| Formula | System | Method | Remark | Core-level O 1s binding energy (from the vacuum level of the adsorbate-free surface, calibrated to one measured line) [eV] | Core-level O 1s binding-energy shift (relative to the substrate's own line) [eV] |
|---|---|---|---|---|---|
| hydroxylated α-Al2O3(0001), with 15.3 bridging OH per nm² | surface O atom (bonded to H and 2 Al, and to Co of the adsorbate; donating an H bond to O; 0.1 Å above the adsorbate-free surface's top heavy atom; one of 2 alike) beside the adsorbed product of the step O-H* + CoCp2 → O-Co(C5H5)* + CpH, coverage 0.73 per nm² | PBEsol ΔSCF on r²SCAN+rVV10 geometries | its lab check passed, but had no case like this; the program warned about the relaxation's electronic state; the product may have lower forms | 535.55 | 1.21 |